Calculated properties

Compound & System & Functional & Remark & ¹⁷O C_Q [MHz] \\
\hline
low-density amorphous InGaZnO4 (5.24 g/cm³) & O atom (bonded to 1 In, 1 Ga and 1 Zn at 1.87 to 2.04 Å), defect-free, melt-quenched sample 8 & LAK on r2SCAN geometries & such values missed their lab check; a learned potential made the glass & 4.76 \\